Formula	Case	Method	Largest displacement in the slab (as the SiH comes clear) [Å]
H-terminated Si0.5Ge0.5(100)-(2×1), one H per dimer atom, with added O at 3.3 nm⁻²	recoil ejection of SiH from the surface, single-trajectory MD, 15.58 eV recoil of the whole SiH group along the outward surface normal, 1 Si-Ge and 2 Si-O bonds to the surface, Si 1.36 Å below the highest atom, 1.22 nm² cell, 0 K	r2SCAN molecular dynamics	1.19